DFT results

| formula | symmetry | method | average nearest-neighbor distance around Mg (CN = 14) [Å] | average nearest-neighbor distance around Li (CN = 14) [Å] |
|---|---|---|---|---|
| Li7Mg5Ni4Ag2 | Cm | PBEsol | 2.882 | 2.861 |